Calculated properties

otherwise clean Si(001)-2×1, with its top layer of Ge, reaction SiHCl* → SiCl* + H* (decomposition of an adsorbed fragment; the group's H moves to a surface Ge atom that is bonded to its site) bridging neighbouring atoms of two dimers in one row (Ge and Ge), 2.36 nm² cell / transition-state theory on RPBE//r2SCAN+rVV10 (remark: r2SCAN+rVV10 missed its lab check on barriers; the reference surface relaxed to a lower form) / base-10 logarithm of the barrier-crossing rate constant in s⁻¹ at 400 °C: 7.4 / base-10 logarithm of the barrier-crossing rate constant in s⁻¹ at 600 °C: 8.8 / base-10 logarithm of the barrier-crossing rate constant in s⁻¹ at 800 °C: 9.7 / base-10 logarithm of the barrier-crossing rate constant in s⁻¹ at 1000 °C: 10.3
alpha-cristobalite SiO2 (101) surface, single silanol coverage 4.9 /nm², reaction O-Ni(C5H5)* + HCOOH → O-Ni(O2CH)* + CpH (co-reactant's ligand exchange; following O-H* + NiCp2 → O-Ni(C5H5)* + CpH; the grafted Ni is bonded to one O of the surface), 1.63 nm² surface cell / transition-state theory on r2SCAN+rVV10 (remark: this method missed its lab check on barriers; a barrierless path may exist; a higher saddle may lie on the way; a spin crossing wasn't calculated; the products lie above the transition state) / log10 of the surface reaction rate constant in s⁻¹, starting from the adsorbed state, at 300 °C: 4.6 / log10 of the surface reaction rate constant in s⁻¹, starting from the adsorbed state, at 400 °C: 5.7
bare monoclinic WO3(001), reaction HfCl4 → HfCl3* + Cl* (dissociative adsorption), 1.08 nm² cell / transition-state theory on rev-vdW-DF2//r2SCAN+rVV10 (remark: r2SCAN+rVV10 missed its lab check on barriers; the saddle may be that of another motion; this method's largest rise lies between other states) / log10 of the surface reaction rate constant in s⁻¹, starting from the adsorbed state, at 100 °C: 5.9 / log10 of the surface reaction rate constant in s⁻¹, starting from the adsorbed state, at 200 °C: 7.2 / log10 of the surface reaction rate constant in s⁻¹, starting from the adsorbed state, at 300 °C: 8.0 / log10 of the surface reaction rate constant in s⁻¹, starting from the adsorbed state, at 400 °C: 8.6
otherwise clean AlAs(110), reaction Ga(C2H5)2* → GaC2H5* + H* + C2H4(g) (β-hydride elimination; the group's β H atom goes to a surface Al atom that is three or more bonds from its site) at two bonded surface atoms (Al-H and As-Ga(C2H5)2), 1.36 nm² cell / transition-state theory on r2SCAN+rVV10 (remark: not checked against measurements; the products lie above the transition state) / base-10 logarithm of the barrier-crossing rate constant in s⁻¹ at 400 °C: 4.1 / base-10 logarithm of the barrier-crossing rate constant in s⁻¹ at 550 °C: 5.7 / base-10 logarithm of the barrier-crossing rate constant in s⁻¹ at 700 °C: 6.8
otherwise H-passivated Si(001)-2×1 surface with rebonded SB steps, reaction SiH2Cl2(g) → SiH2Cl* + Cl* (dissociative adsorption) at two neighbouring rebonded atoms at a step's foot (bare Si and bare Si), 4.73 nm² surface cell / transition-state theory on r2SCAN+rVV10 (remark: this method missed its lab check on barriers; a lower path may exist) / log10 of the surface reaction rate constant in s⁻¹, starting from the adsorbed state, at 800 °C: 11.0 / log10 of the surface reaction rate constant in s⁻¹, starting from the adsorbed state, at 1000 °C: 11.1
(0001)-oriented beta-Si3N4 with surface concentrations of 6.0 NH2/nm2 and 6.0 NH/nm2, reaction N-GaEt2* + NH3 + NH3 → N-GaEt(NH2)* + C2H6 + NH3 (co-reactant's ligand exchange; following N-H* + GaEt3 → N-GaEt2* + C2H6; the grafted Ga is bonded to one N and one NH2 of the surface), 1.50 nm² supercell / transition-state theory on HSE06-D3(BJ)//r2SCAN+rVV10 with a ωB97M-V cluster correction (remark: r2SCAN+rVV10 missed its lab check on barriers) / base-10 logarithm of the forward reaction rate constant (s⁻¹) from the adsorbed complex at 100 °C: -14.7 / base-10 logarithm of the forward reaction rate constant (s⁻¹) from the adsorbed complex at 200 °C: -9.4 / base-10 logarithm of the forward reaction rate constant (s⁻¹) from the adsorbed complex at 300 °C: -5.9 / base-10 logarithm of the forward reaction rate constant (s⁻¹) from the adsorbed complex at 400 °C: -3.5
W(110) clean surface, reaction ZnEt* → Zn* + Et* (further dissociation; following ZnEt2 → ZnEt* + Et*; the grafted Zn is bonded to three W of the surface), 1.13 nm² surface cell / transition-state theory on r2SCAN+rVV10 (remark: not checked against measurements; the saddle may be that of another motion) / base-10 logarithm of the barrier-crossing rate constant in s⁻¹ at 100 °C: 8.7 / base-10 logarithm of the barrier-crossing rate constant in s⁻¹ at 200 °C: 9.3 / base-10 logarithm of the barrier-crossing rate constant in s⁻¹ at 300 °C: 9.8 / base-10 logarithm of the barrier-crossing rate constant in s⁻¹ at 400 °C: 10.1
otherwise clean InAs(001)-β2(2×4), reaction AsH2C(CH3)3(g) + CH3* → AsHC(CH3)3* + CH4(g) (exchange with a surface group; the molecule's H atom bonds to the surface group's C atom, and the rest of the molecule stays on the surface) at a surface In atom at the trench's edge, a neighbouring As bears H, 2.96 nm² cell / transition-state theory on HSE06-D3(BJ)//r2SCAN+rVV10 (remark: not checked against measurements) / log10 of the surface reaction rate constant in s⁻¹, starting from the adsorbed state, at 400 °C: 2.2 / log10 of the surface reaction rate constant in s⁻¹, starting from the adsorbed state, at 550 °C: 4.1 / log10 of the surface reaction rate constant in s⁻¹, starting from the adsorbed state, at 700 °C: 5.3
GaN(0001) with 75 % F coverage relative to top-layer Ga, ligand transfer F* + Hacac → acac* + HF, which hands acac to a top Ga atom (originally bonded to 3 N and 3 F), 1.40 nm² surface cell / transition-state theory on RPBE//r2SCAN+rVV10 (remark: r2SCAN+rVV10 missed its lab check on barriers; a higher saddle may lie on the way; other bonds change too; the barrier may be largely the molecule's release from another site; the polar slab has an unscreened field; the products lie above the transition state) / log10 of the surface reaction rate constant in s⁻¹ at 150 °C, from the adsorbed state: 6.9 / log10 of the surface reaction rate constant in s⁻¹ at 250 °C, from the adsorbed state: 8.0 / log10 of the surface reaction rate constant in s⁻¹ at 350 °C, from the adsorbed state: 8.8
Cu(110) clean surface, reaction N2H4 → NH2* + NH2* (dissociative adsorption), 1.08 nm² surface cell / transition-state theory on r2SCAN+rVV10 (remark: this method missed its lab check on barriers; a structure isn't fully relaxed) / log10 of the surface reaction rate constant in s⁻¹, starting from the adsorbed state, at 100 °C: 3.6 / log10 of the surface reaction rate constant in s⁻¹, starting from the adsorbed state, at 200 °C: 5.8 / log10 of the surface reaction rate constant in s⁻¹, starting from the adsorbed state, at 300 °C: 7.2 / log10 of the surface reaction rate constant in s⁻¹, starting from the adsorbed state, at 400 °C: 8.2
F-terminated bixbyite In2O3(111) (3.4 F nm⁻²), ligand transfer F* + SiBr4 → Br* + SiFBr3, which hands Br to a top In atom (originally bonded to 3 O and 3 F), 1.78 nm² surface cell / transition-state theory on r2SCAN+rVV10 (remark: this method missed its lab check on barriers; a higher saddle may lie on the way; a lower path may exist; the barrier may be largely the molecule's release from another site; the reagent may bind far more strongly at the surface's O) / log10 of the surface reaction rate constant in s⁻¹ at 150 °C, from the adsorbed state: -0.6 / log10 of the surface reaction rate constant in s⁻¹ at 250 °C, from the adsorbed state: 2.0 / log10 of the surface reaction rate constant in s⁻¹ at 350 °C, from the adsorbed state: 3.8
five-coordinate site of GaF3(01-12), ligand transfer F* + B(CH3)3 → CH3* + BF(CH3)2, which hands CH3 to a top Ga atom (originally bonded to 5 F), 2.01 nm² surface cell / transition-state theory on ωB97M-V//r2SCAN+rVV10 (remark: r2SCAN+rVV10 missed its lab check on barriers; a lower path may exist; the products lie above the transition state) / log10 of the surface reaction rate constant in s⁻¹ at 150 °C, from the adsorbed state: 9.6 / log10 of the surface reaction rate constant in s⁻¹ at 250 °C, from the adsorbed state: 10.2 / log10 of the surface reaction rate constant in s⁻¹ at 350 °C, from the adsorbed state: 10.6